First-principles data

Formula; Case; Method; Remark; Result
amorphous In-Ga-Zn-O (In:Ga:Zn = 2:3:1); "O atom (bonded to 1 In and 2 Ga; 2.77 Å from the defect) at an O vacancy with one H 6.0 Å away (charge -1; as H on metal; the missing O was bonded to 1 In and 2 Ga; the metals nearest to the vacant site are In at 2.0 Å, Zn at 2.3 Å, Ga at 2.5 Å, Ga at 3.0 Å and In at 3.1 Å)"; DFT (r2SCAN); "such values missed their lab check; a learned potential made the glass; it may ionize in a larger cell; metals trap two of the electrons, and in HSE06 such forms are almost never as stable as charge +1"; "quadrupole coupling C_Q of ¹⁷O 5.08 MHz; field-gradient asymmetry η 0.83"
bixbyite indium sesquioxide; Al incorporated on the In sublattice next to Al incorporated on the In sublattice, charge +1, spin 1/2, on the In site with 6 O at a mean 2.18 Å and the In site with 6 O at a mean 2.19 Å, about C1 symmetry, nucleus: In with 6 O at 2.11 to 2.32 Å, 2.32 Å from the atom with the most spin; hybrid DFT (HSE06); the isotropic part lacks core polarization; "isotropic ¹¹⁵In hyperfine coupling a -244 MHz; axial ¹¹⁵In hyperfine coupling b (A∥ = a + 2b) -6.33 MHz"